Task: estimate the RPBE ΔSCF on r2SCAN+rVV10 geometries result for a surface Co atom (bonded to 9 Co, and to Cl of the adsorbate; 0.1 Å above the adsorbate-free surface's top heavy atom; one of 6 alike) beside reacted BCl3 (split into BCl (on Co) and 2 × Cl (on Co)) on bare Co(0001) (coverage 1.19 per nm²) (remark: its lab check passed, but had no case like this; its calibration, in a metal, may not carry over; other products may be lower; about the mean of a spin-split line).
Answer: Co 2p3/2 core-level binding energy (CLBE, Fermi-level reference, aligned to one measured peak) 778.10 eV